Computed values

According to PBEsol on HSE06 geometries, an O vacancy (charge 0; 4.6 Å into the amorphous SiO2 from the interface; nearest its centre are Si at 1.5 Å, Si at 1.5 Å and O at 2.5 Å) in a stack of SiO2 on 4H-SiC(1-100) (remark: atoms' shifts narrowly missed their lab check; one small model of the interface) has an initial-state Si 2p BE shift due to the defect for the atom with the lower of 2 distinct values 1.5 Å from its center of -0.05 eV, a defect-induced Si 2p core-level binding energy shift (initial-state approximation, single atom at 1.5 Å from the defect centre, higher-valued of 2 groups there) of 0.02 eV, a defect-induced initial-state O 1s core-level shift for one atom 2.5 Å from the defect center of 0.04 eV, a defect-induced initial-state O 1s binding-energy shift averaged over 2 atoms 2.6 Å from the defect center of 0.07 eV, an initial-state O 1s BE shift due to the defect for the atom with the lower of 2 distinct values 2.7 Å from its center of -0.03 eV and an initial-state contribution to the defect-induced O 1s binding-energy shift ΔE_B, averaged over 2 atoms 2.7 Å from the defect center (algebraically higher of 2 distinct shifts at that distance) of 0.05 eV.